Calculated properties

r2SCAN on r2SCAN+rVV10 geometries gives a surface Mg atom (bonded to 5 O; 2.2 Å below the adsorbate-free surface's top heavy atom) beside reacted NF3 (split into FN (on Mg and O) and 2 × F (on Mg)) on bare MgO(100) (coverage 0.71 per nm²) (remark: other products may be lower) a ground-state QTAIM charge of Mg of 1.66 e and a final-state Bader charge of Mg, including the core-hole charge of 2.25 e. DFT-r2SCAN predicts that the La(Hf)–Mg(Hf) center in HZO (Pc, no. 7) (polar orthorhombic phase, Hf and Zr in alternate (001) planes, charge -1, atom: Mg with 7 O at 1.99 to 2.40 Å, part of the defect) has a Mg Bader charge q (ground state) of 1.70 e.